Relaxed structures from a DFT study of these cases:
- a Si dangling bond (backed by three Si, a centre of the Pb family) with N in place of the Si near the interface of Si2N2O on Si(001)
- a Si dangling bond (backed by three Si, a centre of the Pb family) near the interface of Si2N2O on Si(001)

They can include metastable forms and reference structures, such as a clean host or a free molecule. Learned potentials proposed many of the starting structures, and made any amorphous part.

A periodic cell (H7N51O25Si160, charge +1, net moment 1 μB), relaxed in HSE06:
243
Lattice="11.5491 0 0 0 11.5491 0 -0.0578 0.2343 28.0609" pbc="T T T"
O 7.357 7.492 0.086
N 11.333 0.221 0.164
N 3.517 3.318 0.373
Si 9.513 3.906 0.726
Si 6.557 11.49 0.669
Si 1.385 0.326 0.893
Si 5.112 3.687 0.94
Si 5.902 7.632 0.862
Si 1.365 7.755 0.906
Si 9.709 0.097 0.974
Si 10.475 7.803 1.012
Si 2.092 4.01 1.146
Si 1.89 9.8 2.043
Si 5.821 1.802 2.125
Si 9.621 5.864 2.095
Si 5.965 9.648 2.096
Si 5.588 5.712 2.192
Si 9.529 2.056 2.254
Si 9.754 9.679 2.259
Si 1.673 2.078 2.416
Si 1.92 5.973 2.369
Si 3.894 9.759 3.377
Si 3.805 1.912 3.491
Si 7.637 5.814 3.461
Si 7.627 1.989 3.605
Si 11.471 5.775 3.606
Si 7.779 9.622 3.578
Si 0.087 9.748 3.622
Si 11.358 2.042 3.747
Si 3.824 5.932 3.694
Si 3.814 0.043 4.892
Si 3.821 3.881 4.871
Si 7.656 3.938 4.911
Si 7.664 7.709 4.925
Si 11.517 7.767 4.922
Si 3.852 7.902 4.92
Si 7.683 11.581 4.925
Si 11.499 0.076 5.018
Si 11.464 3.947 5.055
Si 1.909 0.075 6.302
Si 5.735 0.063 6.271
Si 1.915 3.897 6.275
Si 5.721 3.939 6.263
Si 9.527 3.939 6.345
Si 1.907 7.791 6.276
Si 5.745 7.812 6.317
Si 9.587 7.754 6.305
Si 9.565 11.598 6.343
Si 5.728 2.012 7.627
Si 1.911 5.832 7.614
Si 1.895 2.001 7.658
Si 9.559 1.999 7.673
Si 5.703 5.847 7.65
Si 9.563 5.845 7.696
Si 1.868 9.704 7.663
Si 5.724 9.734 7.692
Si 9.553 9.68 7.694
Si 3.808 2.029 9.013
Si 7.631 2.012 9.019
Si 11.503 2.006 9.006
Si -0.016 5.804 8.989
Si 3.783 5.827 9.027
Si 7.622 5.842 9.032
Si 11.504 9.695 9.032
Si 3.778 9.728 9.052
Si 7.632 9.732 9.065
Si 11.525 7.723 10.329
Si 3.754 0.147 10.407
Si 7.634 0.132 10.421
Si 11.497 0.099 10.374
Si 3.753 3.915 10.431
Si 7.629 3.91 10.414
Si 11.51 3.905 10.408
Si 3.763 7.758 10.357
Si 7.616 7.773 10.363
Si 9.586 7.739 11.64
Si 9.591 0.114 11.744
Si 5.683 7.748 11.697
Si 1.858 7.757 11.739
Si 5.682 0.118 11.758
Si 1.826 0.207 11.796
Si 5.689 3.894 11.773
Si 9.575 3.896 11.768
Si 1.836 3.907 11.855
Si 5.658 9.684 12.996
Si 9.608 9.659 12.962
Si 1.855 9.751 12.982
Si 5.67 5.83 13.086
Si 9.56 5.865 13.055
Si 5.585 2.02 13.216
Si 9.646 1.998 13.194
Si 1.848 5.864 13.176
Si 1.735 2.06 13.368
Si 7.644 9.521 14.198
Si 3.737 9.71 14.342
Si 11.507 9.865 14.326
Si 7.656 1.807 14.409
Si 7.639 5.818 14.419
Si 3.81 5.809 14.522
Si 11.412 6.012 14.476
Si 3.7 1.989 14.72
Si 11.347 2.199 14.895
Si 7.355 3.788 15.534
Si 7.623 11.327 15.608
Si 7.534 7.741 15.747
Si 3.747 7.819 15.718
Si -0.033 8.017 15.711
Si 3.761 11.445 15.915
Si 11.42 11.547 15.969
Si 3.723 4.002 16.071
Si 11.256 4.515 16.274
Si 9.493 8.301 16.857
Si 5.806 10.692 16.907
Si 1.866 7.886 17.121
Si 5.609 8.193 17.067
Si 9.373 11.16 17.162
Si 5.781 3.636 17.257
Si 1.818 11.121 17.292
Si 1.771 4.683 17.378
N 10.182 5.159 17.437
O 9.309 1.06 17.973
N 1.915 9.462 18.002
N 9.1 9.605 18.027
N 1.785 6.341 18.069
N 6.087 2.189 18.256
Si 9.96 6.493 18.393
O 5.345 7.259 18.421
O 1.566 3.512 18.522
N 1.975 0.669 18.628
N 6.311 4.685 18.573
Si 6.174 0.492 18.731
N 8.421 7.123 18.946
Si 5.524 5.971 19.413
Si 8.887 1.481 19.469
Si 1.782 2.213 19.45
Si 6.691 3.27 19.475
Si 8.346 8.803 19.451
N 11.094 7.063 19.594
N 4.895 11.194 19.609
Si 3.358 0.337 19.732
Si 1.19 6.572 19.706
H 7.98 6.558 19.668
Si 1.683 9.465 19.712
N 7.533 0.492 19.849
N 8.3 3.045 19.916
O 6.861 9.352 19.894
N 3.427 2.043 19.987
N 4.153 5.131 20.014
O 0.104 9.659 20.048
O 10.166 1.184 20.413
N 2.148 7.928 20.362
N 2.558 10.63 20.622
Si 4.171 3.409 20.68
Si 10.88 8.388 20.71
Si 5.569 9.99 20.746
O 5.772 3.135 20.822
N 1.385 5.319 20.796
O 6.347 6.48 20.779
N 0.853 2.491 20.947
N 9.252 8.745 20.916
Si 3.042 5.471 21.26
N 4.778 8.572 21.424
Si 7.537 0.331 21.568
Si 10.882 2.067 21.579
Si 8.475 3.265 21.651
O 10.082 3.494 21.765
Si 1.38 3.9 21.802
Si 3.126 8.136 21.821
N 3.1 3.877 21.884
N 6.073 11.13 21.977
H 7.733 4.434 22.098
Si 5.96 7.427 22.086
O -0.011 8.153 22.174
Si 2.464 10.781 22.298
N 8.76 10.967 22.304
N 8.086 1.763 22.447
N 3.099 6.586 22.522
Si 8.72 9.283 22.461
N 7.207 8.466 22.72
O 3.659 11.734 22.715
O 1.119 11.428 22.851
N 2.639 9.261 23
Si 5.178 0.327 23.215
N 10.785 1.416 23.193
Si 9.177 0.708 23.383
N 5.198 2.04 23.382
H 6.073 2.541 23.446
N 0.832 4.261 23.439
N 5.421 6.369 23.445
H 6.816 8.809 23.596
Si 11.12 8.06 23.741
Si 0.841 1.092 23.889
O 7.974 6.04 23.864
N 9.765 9.125 23.893
N 2.221 2.137 23.96
Si 3.81 5.974 23.996
N 10.551 6.491 23.956
Si 3.892 2.604 24.302
N 3.52 4.317 24.446
Si 11.338 5.092 24.428
Si 6.556 5.966 24.612
Si 1.914 3.691 24.686
Si 2.211 9.35 24.652
Si 9.228 5.932 24.836
N 0.903 8.198 24.833
N 5.439 11.357 24.811
H 1.767 10.68 24.949
N 8.552 11.572 24.88
N 9.898 4.349 25.028
H 5.231 10.416 25.116
O 6.567 4.481 25.254
Si 9.232 10.037 25.259
O 0.58 0.717 25.446
N 3.237 6.795 25.405
O 6.455 7.13 25.751
O 3.46 9.304 25.755
N 0.718 5.507 25.863
Si 1.538 6.971 25.867
N 4.142 2.07 25.969
Si 5.439 0.976 26.066
N 6.884 1.955 26.134
O 8.109 9.19 26.085
O 8.921 6.68 26.244
N 9.81 1.736 26.32
N 1.654 3.228 26.344
O 10.431 10.491 26.266
Si 8.276 0.978 26.356
Si 10.991 0.476 26.536
Si 9.782 3.429 26.455
Si 6.897 3.616 26.611
Si 7.714 7.714 26.593
Si 3.558 7.948 26.657
Si 2.959 2.422 27.153
Si 0.818 4.407 27.262
N 8.392 3.874 27.373
N 1.995 7.66 27.39
O 5.465 11.667 27.458
O 5.809 4.205 27.608
N 10.806 3.983 27.704
O 4.718 8.016 27.74
H 10.008 8.176 27.664
O 2.417 1.007 27.801
N 8.154 0.288 27.994

A periodic cell (H7N51O25Si160), relaxed in HSE06:
243
Lattice="11.5491 0 0 0 11.5491 0 -0.0578 0.2343 28.0609" pbc="T T T"
O 7.333 7.49 0.078
N 11.327 0.194 0.152
N 3.51 3.315 0.361
Si 9.505 3.883 0.72
Si 6.547 11.48 0.662
Si 5.871 7.631 0.841
Si 1.378 0.317 0.887
Si 5.104 3.68 0.934
Si 1.353 7.753 0.89
Si 9.703 0.082 0.967
Si 10.467 7.798 1.008
Si 2.083 4.006 1.134
Si 1.889 9.795 2.037
Si 5.82 1.799 2.121
Si 9.623 5.855 2.088
Si 5.956 9.643 2.091
Si 5.581 5.713 2.18
Si 9.53 2.043 2.254
Si 9.755 9.674 2.262
Si 1.67 2.075 2.408
Si 1.92 5.974 2.355
Si 3.893 9.765 3.379
Si 3.805 1.919 3.489
Si 7.638 5.823 3.451
Si 7.628 1.992 3.603
Si 11.477 5.785 3.605
Si 7.777 9.625 3.574
Si 0.092 9.754 3.624
Si 11.363 2.048 3.749
Si 3.823 5.941 3.688
Si 3.824 0.054 4.893
Si 3.83 3.893 4.868
Si 7.667 3.949 4.904
Si 7.676 7.717 4.926
Si 11.535 7.778 4.932
Si 3.862 7.909 4.922
Si 7.692 11.587 4.925
Si 11.514 0.085 5.023
Si 11.478 3.958 5.055
Si 1.927 0.094 6.312
Si 5.748 0.08 6.272
Si 9.577 0.065 6.344
Si 1.93 3.918 6.28
Si 5.736 3.957 6.257
Si 9.54 3.959 6.343
Si 1.927 7.814 6.295
Si 5.759 7.827 6.319
Si 9.601 7.773 6.31
Si 5.753 2.035 7.624
Si 1.941 5.851 7.63
Si 1.922 2.025 7.666
Si 9.578 2.02 7.674
Si 5.726 5.863 7.653
Si 9.584 5.864 7.7
Si 1.906 9.734 7.687
Si 9.575 9.703 7.703
Si 5.745 9.752 7.695
Si 7.654 2.042 9.024
Si 11.526 2.039 9.007
Si 3.843 2.062 9.017
Si 0.008 5.833 8.995
Si 3.82 5.848 9.046
Si 7.645 5.864 9.039
Si -0.018 9.736 9.042
Si 3.822 9.765 9.085
Si 7.65 9.762 9.071
Si 0.007 7.762 10.33
Si -0.022 0.145 10.389
Si 3.832 0.204 10.436
Si 7.655 0.164 10.429
Si -0.012 3.935 10.415
Si 7.66 3.936 10.429
Si 3.815 7.782 10.378
Si 7.636 7.801 10.364
Si 3.812 3.935 10.456
Si 9.611 7.788 11.628
Si 1.894 7.783 11.738
Si 5.729 7.77 11.737
Si 1.884 0.247 11.783
Si 5.749 0.216 11.831
Si 9.607 0.169 11.75
Si 1.877 3.93 11.849
Si 5.742 3.919 11.822
Si 9.608 3.939 11.783
Si 9.625 9.71 12.948
Si 9.574 5.928 13.044
Si 5.695 9.74 12.995
Si 1.905 9.792 12.959
Si 5.753 5.851 13.14
Si 9.644 2.04 13.218
Si 1.89 5.882 13.171
Si 1.824 2.085 13.365
Si 5.773 2.105 13.358
Si 7.668 9.659 14.204
Si 3.771 9.736 14.343
Si 0.002 9.887 14.274
Si 11.437 6.007 14.443
Si 3.85 5.827 14.516
Si 7.706 5.871 14.474
Si 3.786 2.028 14.729
Si 7.822 2.12 14.69
Si 11.399 2.161 14.835
Si -0.006 8.045 15.639
Si 7.669 11.464 15.623
Si 3.778 7.834 15.715
Si 7.588 7.85 15.694
Si 3.785 11.472 15.915
Si 11.418 11.525 15.955
Si 3.808 4.031 16.077
Si 8.127 4.21 16.111
Si 11.154 4.378 16.112
Si 9.567 8.252 16.84
Si 5.84 10.722 16.884
N 9.645 4.853 17.072
Si 1.856 7.872 17.07
Si 5.649 8.2 17.056
Si 6.015 3.731 17.233
Si 9.369 11.112 17.183
Si 1.694 4.644 17.323
Si 1.815 11.105 17.257
O 9.345 1.014 18.011
N 1.709 6.302 18.003
N 1.895 9.444 17.968
N 9.11 9.551 18.037
N 6.142 2.218 18.239
Si 9.725 6.445 18.198
O 5.334 7.252 18.405
O 1.48 3.484 18.485
N 1.931 0.651 18.603
Si 6.159 0.513 18.714
N 6.347 4.701 18.669
N 8.274 7.031 18.96
Si 1.738 2.192 19.417
Si 5.516 5.982 19.426
Si 8.289 8.741 19.41
Si 8.872 1.449 19.483
Si 6.677 3.258 19.514
N 10.964 6.877 19.504
Si 1.099 6.499 19.638
N 4.864 11.205 19.6
Si 3.312 0.316 19.698
Si 1.623 9.407 19.667
H 7.985 6.54 19.801
N 7.507 0.475 19.851
N 3.385 2.032 19.947
O 6.821 9.339 19.87
N 8.292 3.015 19.951
N 4.128 5.119 19.988
O 0.032 9.507 19.983
N 2.089 7.862 20.308
O 10.138 1.145 20.447
Si 4.136 3.394 20.645
Si 10.793 8.226 20.631
N 2.49 10.594 20.575
Si 5.534 9.983 20.717
O 5.727 3.088 20.834
N 1.347 5.28 20.764
O 6.288 6.484 20.821
N 0.824 2.462 20.934
N 9.185 8.65 20.89
Si 3.003 5.451 21.219
N 4.724 8.575 21.411
Si 7.517 0.298 21.561
Si 10.866 2.036 21.591
Si 8.463 3.227 21.676
O 10.069 3.462 21.798
Si 1.353 3.874 21.78
Si 3.068 8.101 21.769
N 3.07 3.859 21.858
N 6.053 11.1 21.968
H 7.71 4.388 22.13
Si 5.904 7.439 22.102
O 11.468 8.021 22.105
Si 2.421 10.744 22.251
N 8.746 10.926 22.282
Si 8.692 9.239 22.427
N 8.065 1.721 22.462
N 3.067 6.559 22.492
N 7.16 8.468 22.727
O 3.633 11.673 22.681
O 1.096 11.413 22.828
N 2.558 9.22 22.947
Si 5.144 0.288 23.197
N 10.768 1.38 23.205
Si 9.161 0.661 23.373
N 5.173 1.998 23.373
H 6.048 2.501 23.382
N 0.811 4.23 23.43
N 5.38 6.371 23.46
H 6.764 8.873 23.573
Si 11.087 7.994 23.685
Si 0.829 1.06 23.884
O 7.94 6.023 23.868
N 10.511 6.437 23.949
N 9.753 9.082 23.855
N 2.211 2.103 23.952
Si 3.773 5.952 23.973
Si 3.881 2.581 24.291
N 3.502 4.291 24.424
Si 11.307 5.048 24.423
Si 6.52 5.95 24.613
Si 2.161 9.304 24.603
Si 1.899 3.658 24.666
Si 9.195 5.886 24.836
N 0.867 8.142 24.786
N 5.398 11.326 24.801
H 1.704 10.623 24.92
N 8.538 11.523 24.869
N 9.868 4.302 25.024
H 5.159 10.395 25.114
O 6.546 4.458 25.248
Si 9.234 9.991 25.232
O 0.584 0.691 25.447
N 3.198 6.757 25.395
O 3.427 9.269 25.694
Si 1.5 6.943 25.85
O 6.43 7.103 25.764
N 0.673 5.484 25.863
Si 5.425 0.954 26.049
N 4.136 2.058 25.962
N 6.877 1.923 26.114
O 8.118 9.145 26.069
O 10.435 10.453 26.238
Si 8.265 0.937 26.34
N 9.8 1.693 26.306
N 1.647 3.214 26.331
O 8.895 6.629 26.252
Si 10.985 0.438 26.524
Si 9.766 3.384 26.453
Si 6.886 3.586 26.599
Si 7.701 7.682 26.589
Si 3.526 7.93 26.627
Si 2.953 2.414 27.144
Si 0.801 4.384 27.251
N 8.38 3.833 27.372
N 1.961 7.66 27.363
O 5.457 11.652 27.448
O 5.804 4.18 27.6
N 10.795 3.938 27.698
O 4.684 8.018 27.718
H 9.991 8.172 27.662
O 2.412 1.002 27.796
N 8.146 0.265 27.988

A periodic cell (H7N51O25Si160, charge -1, net moment 1 μB), relaxed in HSE06:
243
Lattice="11.5491 0 0 0 11.5491 0 -0.0578 0.2343 28.0609" pbc="T T T"
O 7.356 7.496 0.089
N 11.331 0.225 0.16
N 3.513 3.323 0.366
Si 9.51 3.908 0.723
Si 6.551 11.495 0.665
Si 1.381 0.332 0.889
Si 5.106 3.688 0.941
Si 5.896 7.634 0.858
Si 1.364 7.759 0.904
Si 9.706 0.099 0.97
Si 10.474 7.805 1.011
Si 2.086 4.013 1.139
Si 1.886 9.804 2.041
Si 5.816 1.803 2.125
Si 9.617 5.865 2.091
Si 5.959 9.651 2.093
Si 5.583 5.714 2.189
Si 9.524 2.057 2.251
Si 9.75 9.682 2.255
Si 1.669 2.082 2.412
Si 1.916 5.974 2.365
Si 3.888 9.759 3.378
Si 3.8 1.913 3.492
Si 7.634 5.815 3.458
Si 7.624 1.989 3.604
Si 11.466 5.774 3.6
Si 7.775 9.622 3.575
Si 0.082 9.749 3.62
Si 11.354 2.042 3.744
Si 3.819 5.931 3.692
Si 3.808 0.043 4.893
Si 3.817 3.882 4.872
Si 7.654 3.939 4.909
Si 7.66 7.708 4.924
Si 11.511 7.764 4.917
Si 3.846 7.899 4.92
Si 7.679 11.58 4.925
Si 11.493 0.077 5.017
Si 11.458 3.947 5.052
Si 1.902 0.073 6.303
Si 5.731 0.061 6.271
Si 1.907 3.896 6.273
Si 5.72 3.94 6.261
Si 9.524 3.939 6.346
Si 1.897 7.783 6.272
Si 5.741 7.808 6.316
Si 9.583 7.751 6.305
Si 9.56 11.596 6.345
Si 5.729 2.013 7.624
Si 1.906 5.827 7.617
Si 1.89 2.002 7.658
Si 9.555 1.998 7.676
Si 5.701 5.844 7.654
Si 9.559 5.843 7.701
Si 1.855 9.695 7.654
Si 5.717 9.728 7.689
Si 9.548 9.677 7.696
Si 3.807 2.031 9.005
Si 7.628 2.011 9.024
Si 11.499 2.006 9.011
Si -0.02 5.799 8.997
Si 3.779 5.818 9.029
Si 7.62 5.836 9.04
Si 3.762 9.714 9.036
Si 11.498 9.692 9.037
Si 7.626 9.726 9.064
Si 11.519 7.721 10.338
Si 3.748 0.134 10.372
Si 7.625 0.124 10.418
Si 11.49 0.098 10.38
Si 3.758 3.908 10.439
Si 7.627 3.905 10.428
Si 11.503 3.901 10.421
Si 3.759 7.751 10.354
Si 7.609 7.77 10.369
Si 9.58 7.733 11.649
Si 5.655 0.107 11.73
Si 9.579 0.119 11.749
Si 1.858 7.748 11.745
Si 5.672 7.728 11.701
Si 1.84 0.217 11.778
Si 5.686 3.882 11.791
Si 9.572 3.892 11.792
Si 1.837 3.901 11.861
Si 5.666 9.678 12.977
Si 9.61 9.662 12.96
Si 1.875 9.765 12.958
Si 5.697 5.825 13.106
Si 9.541 5.869 13.075
Si 5.601 1.972 13.196
Si 9.615 1.986 13.221
Si 1.839 5.854 13.191
Si 1.732 2.053 13.377
Si 7.641 9.518 14.196
Si 3.751 9.705 14.334
Si -0.012 9.875 14.294
Si 7.606 1.856 14.421
Si 3.817 5.802 14.517
Si 7.63 5.776 14.453
Si 11.398 5.996 14.491
Si 3.716 1.994 14.708
Si 11.339 2.207 14.908
Si 7.637 11.342 15.581
Si 7.636 3.787 15.707
Si 7.607 7.74 15.735
Si 3.769 7.815 15.717
Si -0.019 8.047 15.668
Si 3.773 11.445 15.905
Si 11.413 11.537 15.956
Si 3.763 4.004 16.083
Si 11.225 4.526 16.32
Si 9.568 8.251 16.895
Si 5.829 10.683 16.883
Si 5.658 8.176 17.043
Si 1.866 7.885 17.099
Si 5.868 3.647 17.206
Si 9.361 11.114 17.16
Si 1.818 11.117 17.27
Si 1.772 4.684 17.353
N 10.24 5.082 17.558
O 9.314 1.026 17.972
N 1.914 9.465 17.996
N 9.095 9.592 18.049
N 1.793 6.348 18.061
N 6.096 2.184 18.247
Si 9.919 6.531 18.335
O 5.357 7.263 18.415
O 1.587 3.519 18.52
N 1.98 0.67 18.616
N 6.313 4.678 18.582
Si 6.182 0.49 18.706
N 8.389 7.062 19.048
Si 1.787 2.215 19.431
Si 5.549 5.974 19.402
Si 8.343 8.765 19.449
Si 8.884 1.47 19.453
Si 6.683 3.264 19.465
N 11.085 7.073 19.602
N 4.899 11.198 19.598
Si 3.361 0.34 19.713
Si 1.163 6.576 19.681
Si 1.682 9.466 19.701
N 7.531 0.484 19.848
N 8.292 3.029 19.917
H 8.094 6.57 19.887
O 6.864 9.347 19.915
N 3.424 2.042 19.991
N 4.162 5.138 20.008
O 0.114 9.676 20.071
O 10.156 1.183 20.419
N 2.147 7.929 20.357
N 2.566 10.634 20.617
Si 4.17 3.42 20.659
Si 10.882 8.386 20.699
Si 5.567 9.995 20.729
O 5.766 3.127 20.822
N 1.386 5.327 20.785
O 6.316 6.478 20.808
N 0.85 2.494 20.941
N 9.256 8.751 20.928
Si 3.042 5.48 21.239
N 4.769 8.59 21.434
Si 7.532 0.333 21.557
Si 10.879 2.074 21.567
Si 8.469 3.262 21.635
O 10.075 3.495 21.772
Si 1.38 3.912 21.777
Si 3.117 8.14 21.806
N 3.1 3.885 21.875
N 6.067 11.134 21.974
H 7.729 4.43 22.092
Si 5.946 7.443 22.086
O -0.008 8.166 22.179
Si 2.462 10.781 22.286
N 8.747 10.97 22.314
N 8.076 1.766 22.45
N 3.097 6.59 22.515
Si 8.715 9.284 22.453
N 7.2 8.47 22.733
O 3.651 11.724 22.748
O 1.117 11.428 22.848
N 2.626 9.261 22.994
Si 5.178 0.322 23.21
N 10.781 1.42 23.19
Si 9.168 0.715 23.374
N 5.201 2.034 23.391
H 6.066 2.552 23.383
N 0.831 4.268 23.433
N 5.412 6.384 23.46
H 6.8 8.837 23.594
Si 11.116 8.068 23.733
Si 0.834 1.094 23.877
O 7.97 6.044 23.873
N 9.758 9.128 23.898
N 2.218 2.135 23.958
Si 3.802 5.978 23.983
N 10.548 6.497 23.956
Si 3.891 2.607 24.289
N 3.518 4.319 24.443
Si 11.337 5.098 24.421
Si 6.549 5.977 24.614
Si 2.204 9.354 24.64
Si 1.912 3.689 24.668
Si 9.228 5.939 24.836
N 0.895 8.206 24.837
N 5.445 11.357 24.813
N 8.552 11.579 24.883
N 9.897 4.354 25.028
H 1.764 10.681 24.953
H 5.215 10.422 25.121
O 6.561 4.491 25.259
Si 9.229 10.042 25.256
O 0.574 0.724 25.44
N 3.226 6.792 25.405
O 3.457 9.304 25.748
O 6.455 7.134 25.763
N 0.699 5.521 25.869
Si 1.529 6.979 25.865
N 4.138 2.074 25.963
Si 5.436 0.983 26.057
N 6.882 1.961 26.136
O 8.11 9.198 26.097
O 8.924 6.686 26.248
N 9.806 1.742 26.325
N 1.651 3.239 26.334
O 10.427 10.496 26.268
Si 8.273 0.982 26.352
Si 10.988 0.48 26.531
Si 9.779 3.435 26.452
Si 6.894 3.622 26.609
Si 7.716 7.72 26.596
Si 3.554 7.948 26.649
Si 2.954 2.429 27.142
Si 0.814 4.415 27.253
N 8.39 3.882 27.371
N 1.992 7.666 27.389
O 5.46 11.677 27.455
O 5.81 4.206 27.612
N 10.804 3.984 27.703
O 4.714 8.017 27.734
H 10.009 8.18 27.663
O 2.41 1.016 27.794
N 8.149 0.291 27.992

A periodic cell (H7N51O25Si160, charge -2), relaxed in HSE06:
243
Lattice="11.5491 0 0 0 11.5491 0 -0.0578 0.2343 28.0609" pbc="T T T"
O 7.354 7.497 0.086
N 11.328 0.23 0.157
N 3.51 3.324 0.361
Si 9.509 3.911 0.721
Si 6.547 11.499 0.663
Si 1.378 0.334 0.886
Si 5.102 3.688 0.94
Si 5.895 7.634 0.856
Si 1.363 7.759 0.902
Si 9.702 0.102 0.967
Si 10.472 7.805 1.011
Si 2.083 4.013 1.134
Si 1.881 9.804 2.039
Si 5.811 1.803 2.126
Si 9.612 5.865 2.09
Si 5.954 9.652 2.09
Si 9.52 2.058 2.249
Si 5.578 5.714 2.189
Si 9.745 9.682 2.252
Si 1.664 2.083 2.41
Si 1.911 5.972 2.364
Si 3.882 9.757 3.378
Si 3.793 1.911 3.493
Si 7.628 5.812 3.459
Si 7.619 1.987 3.604
Si 11.46 5.77 3.599
Si 7.769 9.62 3.574
Si 0.076 9.747 3.619
Si 11.349 2.04 3.742
Si 3.813 5.929 3.692
Si 3.8 0.04 4.894
Si 3.809 3.879 4.873
Si 7.646 3.937 4.912
Si 7.652 7.706 4.924
Si 11.502 7.76 4.915
Si 3.837 7.896 4.921
Si 7.671 11.578 4.926
Si 11.485 0.074 5.016
Si 11.45 3.944 5.053
Si 1.891 0.067 6.304
Si 5.721 0.057 6.274
Si 1.898 3.89 6.275
Si 5.712 3.935 6.264
Si 9.516 3.934 6.349
Si 9.575 7.746 6.307
Si 1.885 7.776 6.271
Si 5.732 7.802 6.317
Si 9.552 11.592 6.347
Si 5.718 2.008 7.628
Si 1.894 5.821 7.619
Si 1.878 1.995 7.661
Si 9.544 1.993 7.68
Si 5.69 5.839 7.658
Si 9.549 5.838 7.705
Si 1.839 9.686 7.653
Si 5.705 9.722 7.69
Si 9.537 9.671 7.699
Si 3.794 2.022 9.009
Si 7.618 2.006 9.029
Si 11.488 1.999 9.017
Si 3.766 5.81 9.033
Si 7.609 5.829 9.045
Si 11.518 5.791 9.003
Si 3.745 9.699 9.033
Si 11.486 9.685 9.043
Si 7.613 9.719 9.066
Si 11.503 7.712 10.345
Si 3.733 0.116 10.366
Si 7.612 0.115 10.42
Si 11.475 0.092 10.388
Si 3.744 3.9 10.443
Si 7.614 3.898 10.437
Si 11.485 3.893 10.431
Si 3.745 7.741 10.361
Si 7.595 7.764 10.373
Si 5.637 0.098 11.725
Si 5.658 7.71 11.709
Si 9.563 7.717 11.657
Si 9.563 0.119 11.759
Si 1.831 0.21 11.779
Si 5.668 3.873 11.796
Si 9.556 3.884 11.806
Si 1.842 7.732 11.755
Si 1.821 3.888 11.868
Si 5.662 9.669 12.974
Si 9.596 9.654 12.958
Si 1.866 9.755 12.958
Si 5.695 5.812 13.119
Si 9.493 5.86 13.095
Si 5.59 1.954 13.191
Si 9.564 1.978 13.242
Si 1.812 5.837 13.207
Si 1.713 2.039 13.388
Si 7.634 9.506 14.204
Si 3.746 9.701 14.33
Si -0.023 9.862 14.293
Si 7.551 1.922 14.457
Si 7.598 5.664 14.496
Si 3.803 5.785 14.514
Si 11.36 5.971 14.504
Si 3.71 2.003 14.706
Si 11.309 2.211 14.914
Si 7.632 11.361 15.554
Si 7.602 7.693 15.707
Si 3.767 7.807 15.706
Si -0.03 8.032 15.668
Si 7.948 3.746 15.854
Si 3.776 11.448 15.897
Si 11.406 11.532 15.947
Si 3.803 4.004 16.1
Si 11.189 4.499 16.343
Si 9.549 8.229 16.887
Si 5.838 10.675 16.866
Si 5.667 8.167 17.023
Si 5.989 3.65 17.125
Si 1.868 7.883 17.092
Si 9.35 11.104 17.143
Si 1.767 4.685 17.334
Si 1.819 11.118 17.258
N 10.371 5.091 17.678
O 9.328 1.003 17.977
N 1.914 9.467 17.992
N 9.086 9.581 18.038
N 1.809 6.356 18.059
N 6.119 2.178 18.226
Si 9.947 6.544 18.363
O 5.366 7.266 18.407
O 1.599 3.524 18.518
N 1.984 0.669 18.611
N 6.327 4.679 18.567
Si 6.194 0.493 18.685
N 8.407 7.062 19.073
Si 8.885 1.467 19.444
Si 1.791 2.218 19.419
Si 6.682 3.263 19.44
Si 5.561 5.968 19.379
Si 8.35 8.768 19.446
N 11.105 7.117 19.613
N 4.908 11.204 19.587
Si 3.371 0.346 19.7
Si 1.171 6.588 19.669
Si 1.695 9.477 19.695
N 7.536 0.477 19.845
N 8.29 3.023 19.911
H 8.112 6.573 19.912
O 6.869 9.344 19.923
N 3.424 2.044 19.989
N 4.169 5.143 20
O 0.134 9.713 20.088
O 10.153 1.187 20.423
N 2.156 7.941 20.356
Si 4.173 3.427 20.641
N 2.586 10.64 20.616
Si 10.898 8.422 20.704
Si 5.569 10.002 20.717
O 5.767 3.125 20.805
N 1.391 5.339 20.78
O 6.315 6.478 20.801
N 0.851 2.501 20.937
N 9.269 8.776 20.928
Si 3.049 5.487 21.227
N 4.774 8.599 21.434
Si 7.531 0.339 21.55
Si 10.879 2.085 21.561
Si 8.465 3.265 21.62
O 10.07 3.502 21.772
Si 1.385 3.922 21.762
Si 3.122 8.147 21.8
N 3.105 3.891 21.865
N 6.065 11.139 21.97
H 7.724 4.432 22.079
Si 5.95 7.447 22.072
O 0.001 8.194 22.188
Si 2.467 10.786 22.283
N 8.74 10.978 22.321
N 8.071 1.774 22.448
Si 8.716 9.292 22.449
N 3.101 6.595 22.509
N 7.208 8.466 22.73
O 1.119 11.431 22.845
O 3.649 11.723 22.773
N 2.629 9.264 22.993
Si 5.183 0.323 23.209
N 10.78 1.427 23.186
H 6.064 2.562 23.348
Si 9.165 0.727 23.37
N 5.205 2.034 23.393
N 0.835 4.278 23.426
N 5.414 6.389 23.455
H 6.807 8.827 23.594
Si 11.117 8.081 23.734
Si 0.832 1.098 23.869
O 7.973 6.044 23.87
N 9.755 9.135 23.902
N 2.217 2.139 23.955
Si 3.804 5.982 23.973
N 10.551 6.507 23.952
Si 3.891 2.61 24.28
N 3.521 4.322 24.439
Si 11.341 5.106 24.415
Si 6.549 5.983 24.607
Si 2.208 9.36 24.636
Si 1.914 3.693 24.658
Si 9.232 5.947 24.831
N 0.895 8.216 24.841
N 5.457 11.36 24.814
N 8.553 11.589 24.885
N 9.9 4.363 25.025
H 1.77 10.688 24.953
H 5.223 10.426 25.122
O 6.558 4.499 25.26
Si 9.226 10.051 25.254
O 0.57 0.728 25.434
N 3.226 6.795 25.399
O 3.459 9.307 25.748
O 6.458 7.141 25.757
N 0.696 5.531 25.869
Si 1.529 6.985 25.861
N 4.135 2.076 25.958
Si 5.437 0.989 26.053
N 6.881 1.969 26.138
O 8.107 9.207 26.099
O 8.926 6.696 26.242
N 9.805 1.751 26.327
N 1.649 3.246 26.327
O 10.424 10.502 26.27
Si 8.272 0.989 26.351
Si 9.779 3.444 26.448
Si 10.985 0.487 26.527
Si 6.893 3.63 26.607
Si 7.717 7.727 26.592
Si 3.554 7.948 26.645
Si 2.95 2.433 27.135
Si 0.813 4.421 27.248
N 8.39 3.891 27.367
N 1.995 7.667 27.388
O 5.456 11.685 27.453
O 5.809 4.21 27.614
N 10.804 3.99 27.701
O 4.715 8.015 27.73
H 10.008 8.18 27.661
O 2.404 1.02 27.788
N 8.146 0.295 27.99
